Simulation summary

crystal; case; functional; remark; result
clean Cu(111); "reaction Ru(tmm)(CO)3 → Ru(tmm)(CO)2* + CO* (Ru(tmm)(CO)3 = tricarbonyl(trimethylenemethane)ruthenium) at a full inhibitor layer of (dimethylamino)dimethyl(octyl)silane (bound by SiMe2(nOct)(NMe2) → SiC12H28N* + ½ H2; 1.3 per nm²), less one molecule per cell,, 1.48 nm² cell, gas at 10 Pa"; transition-state theory on rev-vdW-DF2//r2SCAN+rVV10; "not checked against measurements; with estimated vibrations"; "Arrhenius activation energy of the reaction from the adsorbed state at 250 °C 0.50 eV; common logarithm of the forward reaction rate coefficient (per second, from the adsorbed state) at 250 °C 8.2; base-10 logarithm of the reverse rate coefficient in s⁻¹ at 250 °C 3.6; log10 of forward reaction events per site per second at 250 °C, disregarding the reverse reaction 0.5"
amorphous HfO2 with 6.7 OH/nm²; "reaction O-H* + HfCl4 → O-HfCl3* + HCl at a full inhibitor layer of benzotriazole (bound by benzotriazole + OH* → C6H4N3* + H2O; 4.2 per nm²), less one molecule per cell,, 1.19 nm² cell, gas at 10 Pa"; transition-state theory on optB88-vdW//r2SCAN+rVV10; "not checked against measurements; an unconfirmed saddle; one patch of a glass that a learned potential made; with estimated vibrations"; "Arrhenius activation energy of the reaction from the adsorbed state at 250 °C 1.07 eV; common logarithm of the forward reaction rate coefficient (per second, from the adsorbed state) at 250 °C 2.8; log10 of the reaction probability at 250 °C -5.1"
non-crystalline Si3N4 with 4.3 surface NH2 and 4.3 surface NH per square nanometer; "reaction N-H* + Ru(EtCp)2 → N-Ru(EtCp)* + EtCpH (Ru(EtCp)2 = bis(ethylcyclopentadienyl)ruthenium) at a full inhibitor layer of (3-aminopropyl)triethoxysilane (bound by APTES → SiC9H22NO3* + H*; 1.7 per nm²), 1.16 nm² cell, gas at 10 Pa"; transition-state theory on r2SCAN+rVV10; "not checked against measurements; an unconfirmed saddle; its edge-sharing tetrahedra may be unusually reactive; one patch of a glass that a learned potential made; the reference layer relaxed to a lower form; the slab has a lower form; with estimated vibrations"; "Arrhenius activation energy of the reaction from the adsorbed state at 250 °C 2.73 eV; log10 A (s⁻¹), reaction from the adsorbed state, 250 °C 12.9; common logarithm of the forward reaction rate coefficient (per second, from the adsorbed state) at 250 °C -13.3; base-10 logarithm of the reverse rate coefficient in s⁻¹ at 250 °C 11.1; log10 of the reaction probability at 250 °C -23.9"
amorphous SiO2 with 4.1 OH per nm²; "reaction O-H* + Co(iPr-amd)2 → O-Co(iPr-amd)* + HiPr-amd (Co(iPr-amd)2 = bis(N,N'-diisopropylacetamidinato)cobalt) at a full inhibitor layer of (dimethylamino)trimethylsilane (bound by SiMe3(NMe2) + H* → SiC3H9* + C2H7N; 2.8 per nm²), less one molecule per cell,, 1.45 nm² cell, gas at 10 Pa"; transition-state theory on HSE06-D3(BJ)//r2SCAN+rVV10; "not checked against measurements; one patch of a glass that a learned potential made; the slab has a lower form; with estimated vibrations"; "Arrhenius activation energy of the reaction from the adsorbed state at 250 °C 0.45 eV; common logarithm of the forward reaction rate coefficient (per second, from the adsorbed state) at 250 °C 6.6; base-10 logarithm of the reverse rate coefficient in s⁻¹ at 250 °C 5.6; Arrhenius activation energy for product desorption into the gas phase at 250 °C 1.10 eV; lg(k_des/s⁻¹) for gaseous product desorption, T = 250 °C 8.6; log10 of the reaction probability at 250 °C -6.3"
amorphous Al2O3 with 7.2 OH/nm²; "reaction O-H* + InMe3 → O-InMe2* + CH4 (InMe3 = trimethylindium) at a full inhibitor layer of (dimethylamino)trimethylsilane (bound by SiMe3(NMe2) + H* → SiC3H9* + C2H7N; 2.7 per nm²), 1.11 nm² cell, gas at 10 Pa"; transition-state theory on HSE06-D3(BJ)//r2SCAN+rVV10; "not checked against measurements; from a constrained structure, not a true saddle; one patch of a glass that a learned potential made; the slab has a lower form; with estimated vibrations"; "Arrhenius activation energy of the reaction from the adsorbed state at 250 °C 1.05 eV; common logarithm of the forward reaction rate coefficient (per second, from the adsorbed state) at 250 °C 1.2; base-10 logarithm of the reverse rate coefficient in s⁻¹ at 250 °C -10.6; log10 of the reaction probability at 250 °C -8.9"
NH2/H-terminated Si(100)-(2×1) (one of each per dimer, all NH2 on the same side of the dimer row); "reaction Si-H* + Ru(tmm)(CO)3 → Si-Ru(CO)3(tmm·H)* (Ru(tmm)(CO)3 = tricarbonyl(trimethylenemethane)ruthenium) at a full inhibitor layer of butanethiol (bound by BuSH + NH2* → C4H9S* + NH3; 3.4 per nm²), less one molecule per cell,, 1.18 nm² cell, gas at 10 Pa"; transition-state theory on HSE06-D3(BJ)//r2SCAN+rVV10; "not checked against measurements; its electronic state is in doubt; with estimated vibrations"; "Arrhenius activation energy of the reaction from the adsorbed state at 250 °C 1.63 eV; common logarithm of the forward reaction rate coefficient (per second, from the adsorbed state) at 250 °C -3.3; base-10 logarithm of the reverse rate coefficient in s⁻¹ at 250 °C -0.2; log10 of forward reaction events per site per second at 250 °C, disregarding the reverse reaction -12.1"
amorphous MoO3 with 4.1 OH/nm² (model of the native oxide on Mo); "reaction O-H* + Ru(tmm)(CO)3 → O-Ru(CO)3(tmm·H)* (Ru(tmm)(CO)3 = tricarbonyl(trimethylenemethane)ruthenium) at a full inhibitor layer of ethanol (bound by EtOH + OH* → C2H5O* + H2O; 3.4 per nm²), 1.46 nm² cell, gas at 10 Pa"; transition-state theory on r2SCAN+rVV10; "not checked against measurements; from a constrained structure, not a true saddle; one patch of a glass that a learned potential made; with estimated vibrations"; "Arrhenius activation energy of the reaction from the adsorbed state at 250 °C 0.68 eV; log10 A (s⁻¹), reaction from the adsorbed state, 250 °C 13.2; common logarithm of the forward reaction rate coefficient (per second, from the adsorbed state) at 250 °C 6.6; base-10 logarithm of the reverse rate coefficient in s⁻¹ at 250 °C 1.9; log10 of forward reaction events per site per second at 250 °C, disregarding the reverse reaction -1.0"
Ru(0001) with a (2×2) overlayer of 0.25 ML O in hcp hollow sites; "reaction MoCl5 → MoCl4* + Cl* at a full inhibitor layer of aniline (bound by aniline → C6H6N* + ½ H2; 4.0 per nm²), 1.76 nm² cell, gas at 10 Pa"; transition-state theory on rev-vdW-DF2//r2SCAN+rVV10; "not checked against measurements; each molecule is taken to wait as the bound ion; from a constrained structure, not a true saddle; the adsorbed precursor is ionized, so this holds only at about one per cell; the top may be a constrained point on the way into the layer; with estimated vibrations"; "Arrhenius activation energy of the reaction from the adsorbed state at 400 °C 0.80 eV; common logarithm of the forward reaction rate coefficient (per second, from the adsorbed state) at 400 °C 6.0; log10 of forward reaction events per site per second at 400 °C, disregarding the reverse reaction 1.9"
hydroxylated (0001) surface of hexagonal La2O3 with 10.0 OH groups per nm²; "reaction [C6H5N]H* + Hf(NMe2)4 → [C6H5N]Hf(NMe2)3* + HNMe2 (Hf(NMe2)4 = tetrakis(dimethylamido)hafnium) at a full inhibitor layer of aniline (bound by aniline + OH* → C6H6N* + H2O; 3.3 per nm²), less one molecule per cell,, 1.20 nm² cell, gas at 10 Pa"; transition-state theory on r2SCAN+rVV10; "not checked against measurements; the slab has a lower form; the surface has many forms, and lower ones may exist; with estimated vibrations"; "Arrhenius activation energy of the reaction from the adsorbed state at 250 °C 1.08 eV; log10 A (s⁻¹), reaction from the adsorbed state, 250 °C 10.7; common logarithm of the forward reaction rate coefficient (per second, from the adsorbed state) at 250 °C 0.2; log10 of the reaction probability at 250 °C -11.5"
clean (100)-oriented TiN surface; "reaction Ru(tmm)(CO)3 → Ru(tmm)(CO)2* + CO* (Ru(tmm)(CO)3 = tricarbonyl(trimethylenemethane)ruthenium) at a full inhibitor layer of 1-octanethiol (bound by OctSH → C8H17S* + ½ H2; 5.6 per nm²), 1.78 nm² cell, gas at 10 Pa"; transition-state theory on optB88-vdW//r2SCAN+rVV10; "not checked against measurements; from a constrained structure, not a true saddle; with estimated vibrations"; "Arrhenius activation energy of the reaction from the adsorbed state at 250 °C 6.74 eV; common logarithm of the forward reaction rate coefficient (per second, from the adsorbed state) at 250 °C -53.6; log10 of the reaction probability at 250 °C -68.2"
bare Pt(111); "reaction [C4H7O]* + MoO2Cl2 → Cl* + [C4H7O]MoO2Cl* at a full inhibitor layer of butanal (bound by butanal → C4H7O* + ½ H2; 5.4 per nm²), less one molecule per cell,, 1.67 nm² cell, gas at 10 Pa"; transition-state theory on r2SCAN+rVV10; "not checked against measurements; from a constrained structure, not a true saddle; the reference layer relaxed to a lower form; the top may be a constrained point on the way into the layer; with estimated vibrations"; "Arrhenius activation energy of the reaction from the adsorbed state at 400 °C 0.62 eV; log10 A (s⁻¹), reaction from the adsorbed state, 400 °C 13.2; common logarithm of the forward reaction rate coefficient (per second, from the adsorbed state) at 400 °C 8.6; base-10 logarithm of the reverse rate coefficient in s⁻¹ at 400 °C 11.1; log10 of forward reaction events per site per second at 400 °C, disregarding the reverse reaction 0.1"
bare W(110); "reaction [C6H5N]H* + Ta(NMe2)5 → [C6H5N]Ta(NMe2)4* + HNMe2 (Ta(NMe2)5 = pentakis(dimethylamido)tantalum) at a full inhibitor layer of aniline (bound by aniline → C6H6N* + ½ H2; 2.7 per nm²), 1.48 nm² cell, gas at 10 Pa"; transition-state theory on r2SCAN+rVV10; "not checked against measurements; with estimated vibrations"; "Arrhenius activation energy of the reaction from the adsorbed state at 250 °C 1.78 eV; log10 A (s⁻¹), reaction from the adsorbed state, 250 °C 9.6; common logarithm of the forward reaction rate coefficient (per second, from the adsorbed state) at 250 °C -7.6; base-10 logarithm of the reverse rate coefficient in s⁻¹ at 250 °C 7.5; log10 of the reaction probability at 250 °C -18.4"
disordered RuO2 layer on Ru(0001), with 3.8 OH per nm² (a model of ruthenium's native oxide); reaction O-H* + Mo(NtBu)2(NMe2)2 → O-Mo(NtBu)2(NMe2)* + HNMe2 (Mo(NtBu)2(NMe2)2 = bis(tert-butylimido)bis(dimethylamido)molybdenum), 1.57 nm² cell, gas at 10 Pa; transition-state theory on optB88-vdW//r2SCAN+rVV10; "r2SCAN+rVV10 missed its lab check on sticking probabilities; a lower path may exist; includes a change of the surface's moments; its electronic state is in doubt; one patch of a glass that a learned potential made"; "Arrhenius activation energy of the reaction from the adsorbed state at 250 °C 0.69 eV; common logarithm of the forward reaction rate coefficient (per second, from the adsorbed state) at 250 °C 6.1"
hydroxylated wz-ZnO(0001) slab with a bridging OH surface density of 5.6 nm⁻²; "reaction O-[C3H9Si]* + HfCl4 → O-HfCl3* + [C3H9Si]Cl at a full inhibitor layer of (dimethylamino)trimethylsilane (bound by SiMe3(NMe2) + H* → SiC3H9* + C2H7N; 2.8 per nm²), 1.44 nm² cell, gas at 10 Pa"; transition-state theory on rev-vdW-DF2//r2SCAN+rVV10; "not checked against measurements; from a constrained structure, not a true saddle; the polar slab has an unscreened field; the top may be a constrained point on the way into the layer; with estimated vibrations"; "Arrhenius activation energy of the reaction from the adsorbed state at 250 °C 0.72 eV; common logarithm of the forward reaction rate coefficient (per second, from the adsorbed state) at 250 °C 5.1; log10 of the reaction probability at 250 °C -9.7"
wurtzite CoO(0001) with 5.7 bridging OH per nm² (a model of cobalt's native oxide); "reaction O-H* + MoO2Cl2 → O-MoO2Cl* + HCl at a full inhibitor layer of 3-hexyne (bound by hexyne + H* → C6H11*; 2.8 per nm²), 1.40 nm² cell, gas at 10 Pa"; transition-state theory on optB88-vdW//r2SCAN+rVV10; "not checked against measurements; a higher saddle may lie on the way; an unconfirmed saddle; this method nearly closes the oxide's gap; with estimated vibrations"; "Arrhenius activation energy of the reaction from the adsorbed state at 400 °C 1.22 eV; common logarithm of the forward reaction rate coefficient (per second, from the adsorbed state) at 400 °C 2.8; log10 of the reaction probability at 400 °C -9.9"
clean Mo(110); "reaction Si(OH)(OtBu)3 → Si(OtBu)3* + OH* (Si(OH)(OtBu)3 = tris(tert-butoxy)(hydroxy)silane) at a full inhibitor layer of (dimethylamino)trimethylsilane (bound by SiMe3(NMe2) → SiC5H14N* + ½ H2; 2.0 per nm²), less one molecule per cell,, 1.54 nm² cell, gas at 10 Pa"; transition-state theory on optB88-vdW//r2SCAN+rVV10; "not checked against measurements; from a constrained structure, not a true saddle; with estimated vibrations"; "Arrhenius activation energy of the reaction from the adsorbed state at 250 °C 1.16 eV; common logarithm of the forward reaction rate coefficient (per second, from the adsorbed state) at 250 °C 1.9; base-10 logarithm of the reverse rate coefficient in s⁻¹ at 250 °C 3.4; log10 of forward reaction events per site per second at 250 °C, disregarding the reverse reaction 0.2"
a-WO3 with 4.1 OH/nm² (W native oxide model); "reaction O-H* + HfCl4 → O-HfCl3* + HCl at a full inhibitor layer of 3-hexyne (bound by hexyne + H* → C6H11*; 2.7 per nm²), less one molecule per cell,, 1.46 nm² cell, gas at 10 Pa"; transition-state theory on optB88-vdW//r2SCAN+rVV10; "not checked against measurements; one patch of a glass that a learned potential made; with estimated vibrations"; "Arrhenius activation energy of the reaction from the adsorbed state at 250 °C 0.61 eV; common logarithm of the forward reaction rate coefficient (per second, from the adsorbed state) at 250 °C 7.3; log10 of the reaction probability at 250 °C -0.2"